DFT results

formula	system	functional	remark	nearest-neighbour distance d<sub>NN</sub> of Mg (neighbour: C), charge +4 [angstrom]	Mg off-site displacement, q = +4 [angstrom]	nearest-neighbour distance d<sub>NN</sub> of Mg (neighbour: C), charge +3 [angstrom]	Mg off-site displacement, q = +3 [angstrom]	nearest-neighbour distance d<sub>NN</sub> of Mg (neighbour: C), charge +1 [angstrom]	Mg off-site displacement, q = +1 [angstrom]
β-SiC	Mg substituting for C	r²SCAN	this charge state isn't settled	2.15	1.28	2.15	1.25	2.16	1.25